First-principles data

1. Ca2Ni3O8 (C2/m), (110) surface, 10.0 Å film: r2SCAN meta-GGA E_vac − E_VBM 5.4 eV
2. LaPt₄CuAl₂ (C2/m): r2SCAN meta-GGA a-axis length 7.315 Å, cell length b 4.241 Å, unit cell dimension c 9.269 Å, ρ_calc 12.40 g/cc, mean nearest-neighbour (NN) spacing 2.630 Å, average distance between Al and its 7 nearest neighbours 2.593 Å
3. Pd7GaAs2 (I4/mmm), neutral Pd interstitial, 30-atom cell, from the pure elements: MS1 (remark: doubtful: it includes the strain energy of another functional's geometry) E_form 0.4 eV
4. WMo (Fd-3m), (111) surface, 10.9 Å film: PET-MAD-S 1.6 (machine-learned potential) surface energy 3.7 J/m^2
5. V5Co (Cmmm), neutral C interstitial, 36-atom cell: HSE06 hybrid DFT average DOS within approximately ±0.4 eV of the Fermi level 0.654 states/eV per atom
6. Ge(101) surface (P4₂/mnm), 9.7 Å film, hydrogen-capped: HSE06 hybrid DFT computed band gap 2.1 eV
7. SnTeS4 (C2/m), sheet, 5 layers: rVV10 (remark: doubtful) effective mass of electrons 0.42 m0
8. Y2RuAgC (P4/mmm), S substituting for C, 1 in 6: DFT-LDA average DOS within approximately ±0.4 eV of the Fermi level 0.444 states/eV per atom